Computed values

formula & symmetry & system & theory & result & experimental value \\
\hline
CuLaAs₂ & P4/nmm, No. 129 & - & r²SCAN+rVV10 & density 7.09 g/cm3; signed distance to the hull of all other phases (positive above) -16 meV per atom; cohesive energy of the solid 4.63 eV per atom; electronic DOS g(EF) 0.22 per eV per atom & - \\
MnNb & Pm3̄m, No. 221 & - & r2SCAN & density 8.64 g/cm3; cohesive energy of the solid 4.81 eV per atom; electronic DOS g(EF) 0.30 per eV per atom & - \\
AlZn₂Cd₂LiS₆ & P2₁, No. 4 & - & r²SCAN+rVV10 & density 3.80 g/cm3; signed distance to the hull of all other phases (positive above) 7 meV per atom; cohesive energy of the solid 3.55 eV per atom & - \\
MoVBiO₇ & P1̄, No. 2 & - & r²SCAN+rVV10 & density 6.15 g/cm3; signed distance to the hull of all other phases (positive above) 24 meV per atom; cohesive energy of the solid 5.46 eV per atom & - \\
SrCa₄O₆ & I4/mmm, No. 139 & - & r2SCAN & density 3.71 g/cm3; signed distance to the hull of all other phases (positive above) 43 meV per atom; cohesive energy of the solid 5.33 eV per atom & - \\
TiMo7N12 & Cm & - & PBEsol & density 6.85 g/cm3; signed distance to the hull of all other phases (positive above) 94 meV per atom; electronic DOS g(EF) 0.20 per eV per atom & - \\
Be₃ZnCd₄S₈ & P4̄, No. 81 & - & r²SCAN+rVV10 & density 4.23 g/cm3; signed distance to the hull of all other phases (positive above) 28 meV per atom; cohesive energy of the solid 3.66 eV per atom & - \\
UBa₃O₆ & R3̄, No. 148 & - & r²SCAN+rVV10 & density 6.21 g/cm3; signed distance to the hull of all other phases (positive above) 29 meV per atom; cohesive energy of the solid 6.29 eV per atom & - \\
Lu2UO6 & P42/mnm & - & r2SCAN & density 8.93 g/cm3; signed distance to the hull of all other phases (positive above) 43 meV per atom; cohesive energy of the solid 7.11 eV per atom & - \\
TaNi5BiSe & Cmmm & - & r²SCAN+rVV10 & density 10.11 g/cm3; cohesive energy of the solid 5.00 eV per atom; electronic DOS g(EF) 0.499 per eV per atom & - \\
Rb2Y3BO4N2 & R-3m & - & r2SCAN & density 4.65 g/cm3; signed distance to the hull of all other phases (positive above) 35 meV per atom & - \\
MoCaS₄ & C2/m, No. 12 & - & vdW-DF3-opt2 & density 2.81 g/cm3; signed distance to the hull of all other phases (positive above) 276 meV per atom & - \\
2H-tantalum disulfide & P6₃/mmc, No. 194 & - & r²SCAN+rVV10 & density 6.96 g/cm3; signed distance to the hull of all other phases (positive above) -18 meV per atom; cohesive energy of the solid 6.05 eV per atom & density = 6.86 g/cm³ (hexagonal); TaS2 (phase not stated): cohesive energy = 5.87 eV per atom \\
Ba16LaBi8In7O48 & Fm-3m & - & r²SCANh & density 7.60 g/cm3; signed distance to the hull of all other phases (positive above) 7 meV per atom & - \\
RuTl₈P₇O₁₆F₁₆ & Amm2, No. 38 & - & r²SCAN+rVV10 & density 5.25 g/cm3; cohesive energy of the solid 4.48 eV per atom & - \\
OsSiTe & P2₁/c, No. 14 & - & r²SCAN+rVV10 & density 9.89 g/cm3; cohesive energy of the solid 5.36 eV per atom; electronic DOS g(EF) 0.593 per eV per atom & - \\
Pt₃Re & R3̄m, No. 166 & - & r2SCAN & density 21.21 g/cm3; signed distance to the hull of all other phases (positive above) 61 meV per atom; cohesive energy of the solid 6.23 eV per atom; electronic DOS g(EF) 1.06 per eV per atom & - \\
AlAsO4 & Cmmm & - & r2SCAN & density 5.13 g/cm3; signed distance to the hull of all other phases (positive above) 10 meV per atom; cohesive energy of the solid 5.14 eV per atom & AlAsO4 (trigonal, P3121): density = 3.36 g/cm³ (293 K, X-ray density) \\
InFe₃Te₃ & P2₁/m, No. 11 & - & r2SCAN & density 6.79 g/cm3; signed distance to the hull of all other phases (positive above) 132 meV per atom; cohesive energy of the solid 3.40 eV per atom; electronic DOS g(EF) 0.60 per eV per atom & - \\
Ta7WSi16 & I4/mmm & - & r2SCAN & density 9.15 g/cm3; signed distance to the hull of all other phases (positive above) 66 meV per atom; electronic DOS g(EF) 0.23 per eV per atom & - \\
Pt₁₇HgS₃₆ & P3̄m1, No. 164 & - & HSE06+D3 & density 8.53 g/cm3; signed distance to the hull of all other phases (positive above) 41 meV per atom & - \\
Zn₂NiTi & F4̄3m, No. 216 & - & r2SCAN & density 7.51 g/cm3; signed distance to the hull of all other phases (positive above) 22 meV per atom; cohesive energy of the solid 3.38 eV per atom; electronic DOS g(EF) 0.42 per eV per atom & - \\
zinc metasilicate & Cmme, No. 67 & - & HSE06 & density 3.35 g/cm3; signed distance to the hull of all other phases (positive above) 32 meV per atom & ZnSiO3 (amorphous): density = 3.86 g/cm³ (glass) \\
SiTeS & P-1 & - & r²SCAN+D4 & density 3.48 g/cm3; signed distance to the hull of all other phases (positive above) 27 meV per atom & - \\
Pt₈V & I4/mmm, No. 139 & - & r2SCAN & density 19.85 g/cm3; signed distance to the hull of all other phases (positive above) -31 meV per atom; cohesive energy of the solid 5.86 eV per atom; electronic DOS g(EF) 1.05 per eV per atom & - \\
GaZn₂Ti & P4/mmm, No. 123 & without spin polarization & r2SCAN & density 7.04 g/cm3; cohesive energy of the solid 2.99 eV per atom; electronic DOS g(EF) 0.345 per eV per atom & - \\
Os2B3 & Imm2 & - & r2SCAN & density 14.57 g/cm3; signed distance to the hull of all other phases (positive above) 529 meV per atom; cohesive energy of the solid 6.71 eV per atom; electronic DOS g(EF) 0.39 per eV per atom & Os2B3 (hexagonal, P63/mmc): density = 14.48 g/cm³ (theoretical density) \\
AlGaFe₆ & Cmmm, No. 65 & - & r2SCAN & density 7.42 g/cm3; signed distance to the hull of all other phases (positive above) 7 meV per atom; cohesive energy of the solid 4.45 eV per atom; electronic DOS g(EF) 0.40 per eV per atom & - \\
chalcopyrite CuBSe₂ & - & - & r2SCAN & density 5.71 g/cm3; signed distance to the hull of all other phases (positive above) 42 meV per atom; cohesive energy of the solid 3.97 eV per atom & - \\
GaPtLu₂ & Fm3̄m, No. 225 & - & r2SCAN & density 12.50 g/cm3; signed distance to the hull of all other phases (positive above) 72 meV per atom; cohesive energy of the solid 5.26 eV per atom; electronic DOS g(EF) 0.48 per eV per atom & - \\
Al₂Mg₂Sr₃Li₂N₆ & Cm, No. 8 & - & r2SCAN & density 3.87 g/cm3; signed distance to the hull of all other phases (positive above) 35 meV per atom; cohesive energy of the solid 4.20 eV per atom & - \\
Al₅Lu₂GdO₁₂ & I4̄2d, No. 122 & - & r²SCAN+rVV10 & density 6.51 g/cm3; signed distance to the hull of all other phases (positive above) 4 meV per atom; cohesive energy of the solid 6.92 eV per atom & - \\